Ge dangling bond (backed by two Si and one Ge) with B in place of the Ge near the interface of SiO2 on relaxed Si0.5Ge0.5(001), at a depth of 0.9 Å in the Si0.5Ge0.5 from interface 1 / HSE06 (remark: one site in one model; this method missed its lab check) / (0/-1) charge transition level above the VBM of Si0.5Ge0.5: 0.53 eV